We ran r2SCAN on r2SCAN+rVV10 geometries on a free-standing TiO2(110) thin film (rutile, P42/mnm, 6 cation layers) (2×1 cell, bare, 2 Y and 1 V_O per 38 Å² cell with Y substituted for Ti, dopants in the outermost cation layer) (remark: the same calculation in r2SCAN+rVV10 missed its lab check; includes a lasting rearrangement of the host) and found that its energy change on moving Y from the middle of the film to this layer (negative if favorable) is -0.428 eV per Y.
When an m-ZrO2 (-111) slab in vacuum (P21/c, 6 cation layers) (Y-doped in the first subsurface cation layer, 2 Y on Zr sites and 1 oxygen vacancy per 44 Å², unpassivated) is calculated with LDA on r2SCAN+rVV10 geometries (remark: the same calculation in r2SCAN+rVV10 missed its lab check; includes a move of the O vacancy to the surface), the energy change on moving Y from the middle of the film to this layer (negative if favorable) is -0.598 eV per Y.